First-principles data

La2MgPdO6 (P2_1/c); HSE06 hybrid DFT; formation energy from the elements: -2.52 eV per atom
MgHg4Te5 (I-4m2), interstitial B; r2SCAN+rVV10; volume change on inserting one B atom: 5.7 Å^3; B-induced change in net cell magnetic moment (one atom added): 0.00 μ_B
In2SiSe (I-42d), (1 1 0)-oriented surface; r2SCAN+rVV10; surface energy: 0.67 J/m²
CaP3 (C2/m); HSE06 hybrid DFT; volume per atom: 20.3 Å³/atom
Sc5Se4 (I4/m); r2SCAN+rVV10; theoretical energy band gap: 0.00 eV
AuI (P4_2/ncm); r2SCAN+D4; sliding barrier ΔE_slide: 4.64 meV/Å²
monoclinic LaNbO4; r2SCAN, of the electrons alone, at long wavelengths; birefringence magnitude: 0.096; optical refractive index: 2.104; vs experimental value: refractive index 2.087 (at 589 nm, least principal value)
B2 RhGa (Pm-3m); RPA on RPBE's orbitals, for r2SCAN+rVV10's lowest face; γ_RPA: 1.56 J/m²
Li2IrAl (F-43m); r2SCAN meta-GGA; net magnetic moment μ: 0.00 μB per atom
La3TmCu28O48 (Fm-3); r2SCAN+U; density: 6.74 g/cc; ΔE vs. competing phases: 90 meV atom⁻¹
La8Hf15FeIr16 (P-4m2); r2SCAN meta-GGA; bulk modulus B_0: 136 GPa
MgAl2Se2S2 (R-3m); r2SCAN+rVV10; theoretical energy band gap: 2.79 eV